First-principles data

the reaction CH3OH* → CH3O* + H* on Mo(110) precovered with 6.2 Br per nm², 1.12 nm² cell by optB88-vdW//rev-vdW-DF2 (remark: not checked against measurements) -> reaction energy relative to isolated adsorbed species, without coadsorbate interactions -1.33 eV